First-principles data

| formula | space group | case | theory | remark | result |
|---|---|---|---|---|---|
| Ba2ZnWO6 | Fm-3m | (110) surface, ending in 2 O over Ba2ZnWO2 | r²SCAN | - | E − E_VBM of occupied surface states 0.48 eV; average surface stress (fxx + fyy)/2 (positive in tension) 0.6 N/m |
| ilmenite-type MgSnO3 | R-3 | interstitial O, in the growth that favours it most | r2SCAN with HSE06 band edges | - | formation energy at the VBM for charge state +2 1.59 eV; formation energy at the VBM for charge state +1 2.15 eV; formation energy at the VBM for charge state 0 3.34 eV; formation energy at the VBM for charge state -1 6.96 eV; formation energy at the VBM for charge state -2 10.20 eV |
| Zr5HfN6 | C2/m | (131)-oriented surface, outermost layer Zr5HfN6, subsurface Zr5HfN6 | r²SCAN | - | vacuum work function 2.15 eV |
| La10Si8O3 | P6/mmm | neutral La vacancy defect (VLa), 6l site at (0.21, 0.42, 0), under La-rich conditions | r²SCAN | - | unrelaxed defect formation energy 3.38 eV |
| monoclinic ZrO2 | - | Sr–Sr complex (SrZr–SrZr) | r²SCAN | - | relative energy of the most stable configuration found at 4.56 Å separation (q = -4, closest pair set to zero) -0.14 eV |
| AgBi3O10P2 | P1 | substitutional Sn impurity at the Bi site (SnBi), Wyckoff position 1a at (0.18, 0.59, 0.07), chemical potentials set by the host's decomposition phases | r2SCAN with HSE06 band edges | - | formation energy with the Fermi level at midgap 2.01 eV |
| SrGa3B4O12 | R32 | (10-11)-oriented surface, outermost layer O, subsurface O and Ga | r²SCAN | - | vacuum work function 7.03 eV |
| CaTe2O5 | P21/c | H at an interstitial site (H_i) | DD-RSH-CAM | - | transition level (-1/+1) above Ev 4.50 eV; transition level (-1/+1) below Ec 1.70 eV |
| GdVxTi1−xO3 (x = 0.125) | Pnma | randomly mixed alloy | r2SCAN+U | - | average sphere-integrated spin moment magnitude per Gd atom 6.82 Bohr magnetons; average sphere-integrated spin moment magnitude per Ti atom 0.62 Bohr magnetons; average sphere-integrated spin moment magnitude per V atom 1.82 Bohr magnetons |
| Ga2InZn2 | I4/mmm | (101)-oriented surface, outermost layer Ga, subsurface Zn | r²SCAN | - | vacuum work function 4.46 eV |
| Be2CdSe3 | Fdd2 | Be interstitial (Be_i) | r2SCAN with HSE06 band edges | - | double donor level (+1/+2) above Ev 2.39 eV; double donor level (+1/+2) below Ec 0.95 eV; donor level (0/+1) above Ev 2.45 eV; donor level (0/+1) below Ec 0.89 eV; acceptor level (-1/0) above Ev 2.56 eV; acceptor level (-1/0) below Ec 0.78 eV |
| Cd2GeSiP4 | I-4 | neutral Cd vacancy, site 2c at 0 0.5 0.25, Cd-rich | r²SCAN | - | formation energy 3.04 eV |
| 3R-MoSeS | - | neutral Mo vacancy defect (VMo), Mo-rich chemical potentials | r2SCAN+rVV10 | - | formation energy 6.61 eV |
| Na2MgSi5O12 | P2/c | Si vacancy, site 2f at 0.5 0.85 0.25 | r2SCAN with HSE06 band edges | - | number of unpaired spins in charge state -3 1; number of unpaired spins in charge state -4 0.00 |
| diamond cubic Si | Fd-3m | interstitial H next to interstitial O | r²SCAN | - | association energy (positive if bound) for H_i^{+1} + O_i^{0} ⇌ (H_i–O_i)^{+1} 0.32 eV; association energy (positive if bound) for H_i^{-1} + O_i^{0} ⇌ (H_i–O_i)^{-1} 0.48 eV |
| I-WCu2S4 | - | substitutional Mg impurity at the Cu site (MgCu) | r2SCAN+rVV10 with HSE06 band edges | - | donor level (0/+1) above Ev 1.43 eV; donor level (0/+1) below Ec 0.90 eV |
| WxSn1−xS2 (x = 0.744) | R3m | randomly mixed alloy | r2SCAN+rVV10 | The semilocal gap was 0.10 eV narrower at other k-points than at the end members' valleys, so the gap is too wide by about that | E_mix 149.4 meV atom⁻¹; regular-solution interaction parameter 2.351 eV per shared site; crystallographic density Dx 6.56 g/cm3; V/V_Vegard − 1 1.6 % |
| HfSr2GeO6 | P4/mmm | (110)-oriented surface, outermost layer a half layer of O, subsurface Sr2HfGeO2, from the bulk band edges | r²SCAN | - | electron affinity 3.76 eV |
| zinc-blende GaAs | F-43m | In on Ga's site next to S on As's site | r²SCAN | - | association energy (positive if bound) for In_Ga^{0} + S_As^{+1} ⇌ (In_Ga–S_As)^{+1} 0.15 eV |
| Zr8Si | I4/mmm | (101)-oriented surface, outermost layer a half layer of Zr, subsurface 3 Zr | r²SCAN | - | vacuum work function 3.68 eV |
| Os2LaSi2 | I4/mmm | (101)-oriented surface, outermost layer a half layer of La, subsurface Os | r²SCAN | - | average surface stress (fxx + fyy)/2 (positive in tension) 1.5 N/m |
| InY3O6 | R-3 | In vacancy defect (VIn), 3b site (0, 0, 0.5), under growth conditions most favorable to the defect | r2SCAN with HSE06 band edges | - | formation energy with the Fermi level at midgap 3.26 eV |
| kesterite SnZnCu2Se4 | I-4 | - | r²SCAN | - | closest Cu–Se contact distance 2.41 Å; closest Zn–Se contact distance 2.46 Å; closest Sn–Se contact distance 2.58 Å |
| Fe2MoB4 | Immm | (011)-oriented surface, outermost layer a half layer of Mo, subsurface Fe | r²SCAN | - | magnetic moment within the atomic spheres of the uppermost Fe atoms 2.61 Bohr magnetons |
| ScBiS3 | P21/m | (10-2)-oriented surface, outermost layer S, subsurface ScS | r2SCAN+rVV10 | - | Δz of surface S (positive away from the slab center) 0.02 Å |
| GaY3S6 | Cmc21 | substitutional Zr impurity at the Y site (ZrY), position 4a, x/a = 0, y/b = 0.1, z/c = 0 | r2SCAN with HSE06 band edges | - | number of unpaired spins in charge state +1 0.00; number of unpaired spins in charge state 0 1; number of unpaired spins in charge state -1 0.00 |
| BaBiO4B | Pnma | neutral O vacancy defect (VO), Wyckoff position 4c at (0.42, 0.25, 0.58), O-rich limit | r²SCAN | - | unrelaxed defect formation energy 3.70 eV; change in total magnetic moment 0.0 Bohr magnetons |
| Al2CuAgS4 | I-42m | Cu-on-Al antisite defect (CuAl), in the growth regime where the defect forms most readily | r2SCAN with HSE06 band edges | - | formation energy with the Fermi level at midgap -0.01 eV |
| ordered Ga0.25Al0.75P | P-43m | small hole polaron | r²SCAN | no self-trapped carrier was found | self-trapping energy EST 0.00 eV |
| TaCrF6 | I4/mmm | - | r²SCAN | - | calculated minimum vertical gap between the valence and conduction bands 0.70 eV; calculated band-gap energy (incl. SOC) 0.51 eV |
| Cu2Y2O5 | Pna21 | neutral O vacancy defect (VO), lattice site 4a (0.12 0.35 0.16), μ_O at the O-rich limit | r²SCAN | - | unrelaxed defect formation energy 3.80 eV; change in total magnetic moment 2 Bohr magnetons |
| Mg3PdO8B2 | C2/m | (111)-oriented surface, outermost layer O, subsurface a half layer of Mg2B2, 2 O, O and MgPd | r²SCAN | - | E − E_VBM of occupied surface states 0.46 eV; bulk CBM minus lowest unoccupied surface-state energy 0.67 eV; average surface stress (fxx + fyy)/2 (positive in tension) 0.2 N/m |